Task: estimate the DFT-r2SCAN result for a (110) slab of Zr$_{2}$PdGa (P4/mmm, no. 123) (8.5-Å-thick slab).
Answer: E$_{vac}$ − E$_{F}$ 3.81 eV

Task: estimate the DFT-r2SCAN result for a (100) slab of BaPdO$_{3}$ (C2/m, no. 12) (14.6-Å-thick slab).
Answer: conduction band minimum below the vacuum level 2.24 eV